C on Ge's site in diamond-cubic Ge (space group Fd-3m) (at the measured lattice, charge 0, atom: Ge with 1 C at 2.10 Å and 3 Ge at 2.50 Å, 2.1 Å from the defect) was studied in r²SCAN, where its Ge Bader charge q (ground state) equals 0.33 e and its Δq_Bader(Ge) relative to the pristine bulk equals 0.33 e.